{"compound": "TaN", "space_group": "P-62m", "system": "dissolved Fe, rich limits set by the pure elements or spontaneous vacancies, ignoring other compounds", "method": "r²SCAN", "remark": "this method missed its lab check; may not be converged with the cell's size; this route is in doubt", "Ta-rich equilibrium activation enthalpy of diffusion via V_Ta, with its most stable site as the zero of energy [eV]": 6.66, "equilibrium activation energy for diffusion by the Ta vacancy mechanism, relative to its most stable site (N-rich limit) [eV]": 3.96}
{"compound": "Zr substituting for Al at the Σ5 (210)[001] symmetric tilt grain boundary in CsCl-type NiAl", "system": "0 K tensile test normal to the grain boundary with no lateral cell relaxation, one Zr atom for every 0.37 nm² of boundary, 88-site bicrystal model measuring 5.7 Å in its narrowest direction with a boundary every 14 Å", "method": "r²SCAN", "remark": "not checked against measurements; too small to tell from the scatter between runs", "change in ideal tensile strength relative to the clean grain boundary [%]": -0.8}
{"compound": "aqueous Si-N bond scission in Si(OSiH₃)₃-NHSiH₃, a silicon oxynitride cluster, by HF in the presence of HCl", "system": "1 M pre-complexed etchant, +3 explicit H2O, associative route", "method": "ωB97M-V/SMD//B3LYP-D4", "remark": "this method missed its lab check", "G_rel of the reactant complex (RC) at 25 °C, with the infinitely separated reactants set to zero [kJ mol⁻¹]": 17.8, "Gibbs free energy of the first transition state (Si-F bond formation and 2 H transfers) relative to the separated reactants at 25 °C [kJ mol⁻¹]": 33.9, "G_rel of the intermediate (adduct, 25 °C, separated reactants as reference) [kJ mol⁻¹]": -6.9, "free energy of the second transition state (Si–N bond breaking) relative to the isolated reactants at 25 °C [kJ mol⁻¹]": 8.7, "ΔGPC relative to isolated reactants (T = 25 °C) [kJ mol⁻¹]": -64.0}
{"compound": "elementary step N₂O* ⟶ N₂* + O* on a Ru(0001) surface precovered with hexafluoroacetylacetonate at 1.3 nm⁻²", "system": "1.59 nm² cell, hfac: hexafluoroacetylacetonate", "method": "rev-vdW-DF2", "N-O bond length in the transition state (breaking bond) [Å]": 1.45, "magnitude of the imaginary frequency at the transition state in the rigid-slab approximation [cm^-1]": 56, "net QTAIM charge on the adsorbate in the transition state [e]": -1.20, "ΔE_ZPE‡ for the forward reaction [eV]": 0.00}
{"compound": "Si(100)-(2×1), with one H on each dimer atom", "system": "band of the skeletal bend at Si bonded to C, two O and Si (mixed with the motion of the slab's own bonds; the 3rd highest in wavenumber of 3 such; one mode per cell) at the reacting site after the step Si-H* + SiPh(OMe)3 → Si-SiPh(OMe)2* + MeOH, 1.2 nm² cell", "method": "rev-vdW-DF2", "remark": "the product may have lower forms; less sure, as it couples to atoms that were held", "wave number (harmonic) [cm^-1]": 297}
{"compound": "fluorinated monoclinic HfO₂(1̄11) surface (18.3 F/nm²)", "system": "C atom (bonded to 2 H and 2 C; one of 2 alike) of intact adsorbed BuSH, adsorption density 0.76 nm⁻²", "method": "PBEsol ΔSCF on r2SCAN+rVV10 geometries", "remark": "its lab check passed, but had no case like this; the surface is metastable, as it has a lower form; a bond of the surface opens", "binding energy Eb of the carbon 1s level with respect to the vacuum level of the surface without adsorbates (calibrated to one measured line) [eV]": 290.67}
{"compound": "amorphous oxide of In and Zn in the atomic ratio 5:1", "system": "O atom (bonded to 3 In; to 4 In without the defect; 2.52 Å from the defect) at interstitial H (charge -1; as H on metal; nearest metals In at 1.7 Å, In at 2.5 Å, In at 3.1 Å, In at 3.3 Å and In at 3.4 Å)", "method": "r²SCAN", "remark": "not checked against measurements; a learned potential made the glass; usually not the lowest form at this charge; includes a lasting rearrangement of the glass; without the cell's charged background, about 0.2 eV higher per unit of positive charge; with the core hole its sign may differ", "O 1s XPS binding energy shift (initial-state approximation) referenced to the mean of all O sites in the defect-free film [eV]": -0.05, "initial-state O 1s core-level binding energy shift relative to the same atom in the defect-free structure [eV]": -0.35}
{"compound": "isolated TiO₂(101) slab of 4 cation layers cleaved from bulk anatase (I41/amd)", "system": "2×1 periodicity, each surface with 1 × (3 O swapped for 2 N) per 39 Å² cell", "method": "r2SCAN+rVV10", "remark": "not checked against measurements", "longitudinal surface stress along the 7.55 Å edge of the surface cell (negative if compressive) [N/m]": 2.58, "surface stress perpendicular to the 7.55 Å cell edge (tensile positive) [N/m]": 0.07, "shear surface stress abs(f12) (axis 1 along the 7.55 Å lattice vector) [N/m]": 0.09}
{"compound": "amorphous Ga-Zn oxide (Ga:Zn = 2:1)", "system": "Ga atom (bonded to 4 O; 3.88 Å from the defect) at an O vacancy holding one H (charge +1; as H on metal; the missing O was bonded to 3 Ga; nearest metals Ga at 1.8 Å, Ga at 1.9 Å, Ga at 2.9 Å, Ga at 3.5 Å and Zn at 3.5 Å)", "method": "HSE06 on r2SCAN geometries", "remark": "such values missed their lab check; a learned potential made the glass", "⁷¹Ga quadrupole coupling constant (C_Q) [MHz]": 22.6}
{"compound": "3C-SiC", "system": "B-B pair (BC–BSi), 3C polytype, charge -1, spin 1/2, about C3v symmetry, nucleus: Si with 4 C at 1.88 to 1.89 Å, 4.79 Å from the atom with the most spin, mean of 3 alike", "method": "r2SCAN on HSE06 geometries", "remark": "the isotropic part lacks core polarization", "isotropic hyperfine interaction with the ²⁹Si nucleus [MHz]": -1.66, "anisotropic part b of the silicon-29 hyperfine interaction (where A∥ = a + 2b) [MHz]": -0.62}
{"compound": "8-formula-unit perovskite SrTiO₃ cell containing 2 Na in place of Sr and 1 vacant O site", "system": "most stable configuration found, fully relaxed, Pm symmetry, pseudocubic a ≤ b ≤ c, clamped single-domain values at 0 K", "method": "LDA", "remark": "the same calculation in r2SCAN+rVV10 missed its lab check; the cell is polar, so this may be a frozen ferroelectric's response; its symmetry isn't settled; omits the quantum motion that keeps real SrTiO3 non-polar", "large-signal permittivity along a over ±1 MV/cm": 176, "induced dipole moment per unit volume along a at 1 MV/cm (stiffer bias polarity) [μC/cm2]": 12.75, "energy-storage density W at E = 1 MV/cm (E ∥ a, stiffer sense) [J/cm³]": 5.15, "induced polarization P_ind (1 MV/cm, E ∥ a, softer sense) [μC/cm2]": 18.28, "stored energy density at 1 MV/cm along a (softer field polarity) [J/cm³]": 7.38}
{"compound": "Y/Al co-doped BaTiO₃ perovskite (1 Y replacing Ba and 1 Al replacing Ti per 8 f.u.)", "system": "single SQS, zero stress, Cm, pseudocubic a ≤ b ≤ c, monodomain, 0 K, clamped", "method": "GGA-PBEsol", "remark": "the same calculation in r2SCAN+rVV10 missed its lab check; seems to include a switch that may be irreversible; the cell is polar, so this may be a frozen ferroelectric's response", "large-signal permittivity along b over ±1 MV/cm": 169, "induced polarization along b at 1 MV/cm (stiffer sense) [μC/cm2]": 8.51, "energy-storage density W at E = 1 MV/cm (E ∥ b, stiffer polarity) [J/cm³]": 3.77, "induced dipole moment per unit volume at 1 MV/cm along the dielectrically softer sense of b [μC/cm2]": 21.22, "ESD at 1 MV/cm along b (softer bias polarity) [J/cm³]": 6.30}